1. dipolar dissociation (DD) channel e⁻ + MoF3(NH2) → F⁻ + [MoF2(NH2)]⁺ + e⁻ (gas phase): CCSD(T)//ωB97X-D3(BJ) (remark: not checked against measurements) thermodynamic threshold energy at 0 K 9.59 eV
2. adsorbed HBr on amorphous HfO2 at an OH coverage of 6.7 groups per nm², coverage 0.84 per nm², reacted: split into Br (unbound) and H (on O), 1 Br-H bond opened: ωB97M-V//r2SCAN+rVV10 (remark: not checked against measurements; one small patch, and a learned potential made the glass; other products may be lower) energy change on reactive adsorption of the gas-phase molecule (negative if exothermic) -1.33 eV
3. (111) face of bare iridium, ordered monolayer of the carboxylic acid C19H38O2 (R-COOH → RCOO* + ½ H2, R = octadecyl), coverage 3.93 molecules nm⁻², 1 per surface cell: rev-vdW-DF2 (remark: this kind of calculation missed its lab check; such tilts were far too large) θ_tilt of the chains (vs surface normal) 46 degrees
4. V-doped polar orthorhombic (Pca2_1) ZrO2 with V on 12.5% of the cation sites and compensating vacancies on 3.12% of the cation sites, stress-free, Zr27V4O64 SQS supercell, one configuration: r2SCAN (remark: not checked against measurements) direction-averaged optical permittivity 5.21
5. Co (Fm-3m, cubic), neutral vacancy (V(Co)), FM: PBEsol on rescaled RPBE geometries (remark: not checked against measurements) formation energy 2.01 eV; vs expt.: Co (fcc, Fm-3m): vacancy formation energy = 1.25 eV (polycrystal, 833 to 1333 K, inferred from quenched-in internal friction, attribution to single vacancies uncertain, quenching)
6. alpha-Al2O3 (R-3c), N on O's site next to N on O's site, charge +2, spin 1, about C1 symmetry, nucleus: Al with 5 O at 1.84 to 1.97 Å and 1 N at 2.05 Å, 2.05 Å from the atom with the most spin: PBEsol on HSE06 geometries (remark: the isotropic part lacks core polarization) a_iso(²⁷Al) 24.3 MHz, axial hyperfine coupling constant b of ²⁷Al with A∥ = a + 2b 3.76 MHz
7. the gas-phase reaction RuCp(dmpd) + H2 → Ru(dmpd)H + CpH, dmpd: 2,4-dimethylpentadienyl: transition-state theory on ωB97M(2)//PBE0-D3(BJ) (remark: not checked against measurements; the saddle lies below the separated products; oxidative addition wasn't searched) log10 of the pseudo-first-order rate coefficient (s⁻¹) at 200 °C under 100 Pa of the co-reactant -25.7, log10 of the pseudo-first-order rate coefficient (s⁻¹) at 300 °C under 100 Pa of the co-reactant -19.5, log10 of the pseudo-first-order rate coefficient (s⁻¹) at 400 °C under 100 Pa of the co-reactant -15.1
8. single gas-phase pair of neutral Na and Bi atoms, lowest unrestricted SCF solution located: scalar-relativistic MP2 (remark: unlike r2SCAN's) excess of α over β electrons at an interatomic distance of 1.6 Å 0.00
9. H_i in amorphous InGaZnO4 with a low mass density of 5.53 g/cm³, E_F − E_CBM = 0, Δμ = 0 with respect to ½H2: HISS (remark: a learned potential made the glass; the activation energy is too high, to judge by measurements) standard deviation among samples of the sum E_f(most stable site) + long-range E_m, charge +1 0.11 eV
10. CoSi2 (Fm-3m, cubic), free-standing [100] NW (diameter 0.85 nm), 24-atom Co8Si16 repeat unit, axial transport at 300 K: RPBE on rescaled r2SCAN geometries (remark: not checked against measurements; functionals differ widely on its moments) ballistic conductance G_b with E_F shifted by -0.2 eV 3.65 G₀, ballistic conductance G_b with E_F shifted by -0.1 eV 2.54 G₀, ballistic conductance G_b with E_F shifted by +0.1 eV 2.53 G₀, ballistic conductance G_b with E_F shifted by +0.2 eV 3.90 G₀
11. [1-100](11-21) STGB of hcp Ti: PBEsol (remark: the same calculation in r2SCAN missed its lab check; a lower structure may exist; may depend on the cell's size) γ_GB 0.273 J/m2
12. the reaction Al(CH3)F* → Al(CH3)* + F* on Mo(110): harmonic transition-state theory on RPBE//rev-vdW-DF2 log10(k_1/s⁻¹), forward step, T = 200 °C 7.7, log10(k_1/s⁻¹), forward step, T = 300 °C 8.6, log10(k_1/s⁻¹), forward step, T = 400 °C 9.2, log10(k_rev/s⁻¹) at 300 °C, per site at unit coverages 10.2